{"formula": "ordered Ga1.5Al1.5P2N", "sg": "No. 156", "case": "-1.2% (11-20) biaxial strain", "xc": "r²SCAN+D4", "atomic volume [Å³ per atom]": 16.5}
{"formula": "YTaN2O", "sg": "P21/c", "xc": "DFT-PBEsol", "K0 [GPa]": 210}